{"formula": "orthorhombic HfTi2SiO8(010) surface", "sg": "Imm2", "case": "film thickness 9.7 Å", "xc": "DFT-HSE06", "electron affinity [eV]": 5.1}
{"formula": "trigonal Cd2ZnS2Te(11-20) surface", "sg": "P3m1", "case": "film thickness 8.3 Å", "xc": "DFT-HSE06", "electron affinity [eV]": 3.7}
{"formula": "monoclinic B3PAsSb(010) surface", "sg": "Cm", "case": "film thickness 3.4 Å", "xc": "HISS+SOC", "electron affinity [eV]": 3.9}
{"formula": "Ca3W2N6", "sg": "I4/mmm", "case": "(101) surface, 11.4 Å film", "xc": "HISS+SOC", "remark": "doubtful: this k-mesh is coarse for a metal", "electron affinity [eV]": 3.1}
{"formula": "orthorhombic RbBaBr3(100) surface", "sg": "Pmmn", "case": "film thickness 4.9 Å", "xc": "DFT (LDA)", "electron affinity [eV]": 2.7}
{"formula": "PbCdSnS3", "sg": "P3m1", "case": "(11-20) surface, 4.0 Å film", "xc": "MS0", "electron affinity [eV]": 3.1}
{"formula": "tetragonal Tl2PtCl4Br2(101) surface", "sg": "I4/mmm", "case": "film thickness 17.1 Å", "xc": "DFT-r2SCAN", "electron affinity [eV]": 5.3}
{"formula": "KLiZnTe2", "sg": "C2/m", "case": "(100) surface, 18.0 Å film", "xc": "DFT-r2SCAN", "electron affinity [eV]": 2.4}
{"formula": "CoC4N2H8O4", "sg": "C2/m", "case": "sheet, 1 layer", "xc": "r²SCAN+rVV10", "electron affinity [eV]": 3.4}
{"formula": "tetragonal CsCdAs(100) surface", "sg": "P4/nmm", "case": "film thickness 11.5 Å", "xc": "DFT-PBEsol", "electron affinity [eV]": 2.7}
{"formula": "MgMnF4", "sg": "C2/c", "case": "(010) surface, 10.8 Å film", "xc": "DFT-HSE06", "electron affinity [eV]": 2.5}
{"formula": "SiSn", "sg": "P4322", "case": "(001) surface, 5.9 Å film, hydrogen-capped", "xc": "DFT-HSE06", "electron affinity [eV]": 3.1}
{"formula": "monoclinic K2CaSn2S4(100) surface", "sg": "C2/m", "case": "film thickness 19.5 Å", "xc": "DFT-r2SCAN", "electron affinity [eV]": 2.8}
{"formula": "tetragonal Ba3Ni2O6(101) surface", "sg": "I4/mmm", "case": "film thickness 3.8 Å", "xc": "DFT-HSE06", "remark": "doubtful", "electron affinity [eV]": 4.1}
{"formula": "Ge3C2", "sg": "Imm2", "case": "(110) surface, 8.1 Å film", "xc": "DFT-PBEsol", "electron affinity [eV]": 4.6}
{"formula": "monoclinic HfTiSnS6", "sg": "Cm", "case": "2D sheet, 1-layer", "xc": "DFT-r2SCAN", "electron affinity [eV]": 5.7}
{"formula": "orthorhombic CdHgSeTe(110) surface", "sg": "Pmc21", "case": "film thickness 7.7 Å", "xc": "BEEF-vdW", "electron affinity [eV]": 4.5}
{"formula": "monoclinic CaOCl", "sg": "C2/m", "case": "2D sheet, 2-layer slab", "xc": "r²SCAN+D3(BJ)-ATM", "electron affinity [eV]": 4.2}
{"formula": "In5NP2Sb2", "sg": "R3m", "case": "(11-20) surface, 6.3 Å film", "xc": "HSEsol", "remark": "doubtful: this k-mesh is coarse for a metal", "electron affinity [eV]": 4.3}
{"formula": "germanium monosulfide (GeS)", "case": "2D sheet", "xc": "DFT-r2SCAN", "remark": "doubtful", "electron affinity [eV]": 3.9}
{"formula": "cubic Rb2PdF6(111) surface", "sg": "Fm-3m", "case": "film thickness 9.9 Å", "xc": "r²SCAN+D3(BJ)-ATM", "electron affinity [eV]": 4.5}
{"formula": "monoclinic HfSnO4(010) surface", "sg": "P2/c", "case": "film thickness 11.5 Å", "xc": "r²SCAN+D3(BJ)", "electron affinity [eV]": 4.0}
{"formula": "monoclinic Ba4Bi2S(110) surface", "sg": "C2/m", "case": "film thickness 8.9 Å", "xc": "r²SCAN+SOC", "electron affinity [eV]": 2.0}
{"formula": "monoclinic Tl2Cu2HfSe4(010) surface", "sg": "C2/m", "case": "film thickness 7.7 Å", "xc": "DFT (LDA)", "electron affinity [eV]": 4.3}